Simulation summary

| compound | system | theory | remark | electron affinity (from the bulk band edge, mean of both faces) [eV] |
|---|---|---|---|---|
| unsupported (110) nanosheet comprising 8 cationic layers of orthorhombic Pca21-Hf₀.₅Zr₀.₅O₂ | polar axis along c, alternating Hf/Zr layers, 1 extra O per 37 Å² on each face, bound as peroxide | r2SCAN+rVV10 | not checked against measurements; the k-mesh can miss a band edge | 2.81 |